Computed values

Q: What does DFT-HSE06 give for O_i near SiO2/4H-SiC on the polar (0001) and (0001̄) faces (model 3) (1.0 Å deep in amorphous SiO2, counted from interface 1 (Si face (0001) of 4H-SiC), coordinated by 2 Si at charge 0, by 2 Si at charge -2) (remark: one site in one model; shallow levels aren't counted; the defect moves or rebonds away from this site)?
A: The lowest-energy charge state throughout the 4H-SiC gap is 0.00 e.